DFT results

formula  case  theory  remark  carbon-oxygen distance in the activated complex (bond being broken) [angstrom]  ν_imag of the transition state (magnitude, slab frozen) [1/cm]  q_Bader(ads) at the TS [e]  ZPE difference between transition state and initial state [eV]
breakup of surface-bound CH3OH into adsorbed CH3 and OH fragments on the (0001) face of ruthenium already carrying 9.8 CO per square nanometer  slab cell with a surface area of 1.02 nm²  rev-vdW-DF2  the barrier may be too high, as the path starts above the reactants' lowest state  2.33  402  -0.14  -0.17